WC run on CoCu2Al2 (I4/mmm) finished: electronic DOS in a window of about ±0.4 eV centered on the Fermi energy = 0.789 states/eV per atom, spin polarization P close to the Fermi level = -51.80 %, maximum spin magnetic moment on a single atom = 1.469 μ_B
SOGGA11 run on In4N2PAs (P3m1), Ge_P center, 1/4 substitution finished: electronic DOS in a window of about ±0.4 eV centered on the Fermi energy = 0.146 states/eV per atom
PBEsol run on Mg3ZrAu2 (Pmc2_1), neutral V_Mg center (next to 5 Au and 8 Mg), cell size N_atoms = 24 finished: electronic DOS in a window of about ±0.4 eV centered on the Fermi energy = 0.527 states/eV per atom
PBEsol run on Zn2Sn2BiAsSb2 (P1) finished: electronic DOS in a window of about ±0.4 eV centered on the Fermi energy = 0.079 states/eV per atom, mixing enthalpy with respect to Cc ZnSnAsSb and Cc ZnSnBiSb = 7.292 meV/atom
vdW-DF3-opt2 run on SrAg2Al5 (Immm) finished: electronic DOS in a window of about ±0.4 eV centered on the Fermi energy = 0.306 states/eV per atom
HSE06 run on LaInAl (Pnma), neutral V_Al center, cell size N_atoms = 24 finished: electronic DOS in a window of about ±0.4 eV centered on the Fermi energy = 0.571 states/eV per atom
r2SCAN run on V2RhC (P6_3/mmc), neutral v_V center, cell size N_atoms = 32 finished: electronic DOS in a window of about ±0.4 eV centered on the Fermi energy = 0.764 states/eV per atom
HSE06 run on CrB-type niobium monoboride, Al_B center, 1/14 substitution finished: electronic DOS in a window of about ±0.4 eV centered on the Fermi energy = 0.201 states/eV per atom